## non-crystalline Si2N2O, reaction Si-N + NH3 → Si-NH2 + H-N of one molecule with one Si-N bond, attack at the Si of one SiN4 unit, 1.72 Å bond taken as typical, leaving N shared by 3 Si at 118° and 128° to this bond
PBE0-D3(BJ) on r²SCAN+rVV10 geometries results
remark: barely checked against measurements; a learned potential made the glass; probably about 0.2 eV too low, to judge by coupled cluster on molecules; the attacked bond doesn't fully break
energy of the transition state with respect to the separated reactants (free molecule and glass): 2.55 eV
ΔE‡ relative to the molecule's lowest minimum beside the bond: 1.97 eV

## In2O3(111) (bixbyite, hydroxylated, bridging OH: 3.4 nm⁻²), surface O atom (bonded to 2 In, and to Si of the adsorbate; level with the adsorbate-free surface's top heavy atom) beside the adsorbed product of the step O-H* + SiMe3(NMe2) → O-SiMe3* + HNMe2, at a coverage of 0.56/nm²
HSE06 ΔSCF on r²SCAN+rVV10 geometries results
remark: its lab check passed, but had no case like this; the product may have lower forms
E_B(O 1s) (adsorbate-free surface E_vac = 0, calibrated to one experimental line): 534.50 eV
E_B(O 1s) − E_B(substrate O 1s): 0.67 eV

## a free-standing (110) film of 10 cation layers cut from rock salt (Fm-3m) MgO, 2×2 cell, with 1 × (O replaced by 2 F) on each face per 50 Å² cell
LDA on r²SCAN+rVV10 geometries results
remark: not checked against measurements
surface energy σ (mean of both faces, relative to the crystal and free HF and H2O at 0 K): 1.38 J m-2
energy relative to the bulk rock salt (Fm-3m) phase and free HF and H2O at 0 K: 213.3 meV per cation
total-energy change per oxygen atom of the bare film replaced by 2 F, with uptake of HF and release of H2O (exothermic if negative): -3.627 eV
abs(E_vac(top face) − E_vac(bottom face)): 0.00 eV

## monoclinic HfO2 (P2_1/c), pair made of a H interstitial and a H interstitial (H_i–H_i), charge -1, spin 1/2, about Ci symmetry, nucleus: Hf with 7 O at 2.05 to 2.25 Å, 4.62 Å from the atom with the most spin, mean of 2 alike
HSE06 results
remark: hardly checked against measurements for such a metal; this charge is never the stable one; the orbital term is left out, and may be large; the isotropic part lacks core polarization
¹⁷⁷Hf HFC principal value A_ii (lowest in magnitude): 8.91 MHz
hafnium-177 hyperfine interaction tensor eigenvalue with the middle absolute value: 9.69 MHz
principal component of A(¹⁷⁷Hf) with the largest absolute value: 9.79 MHz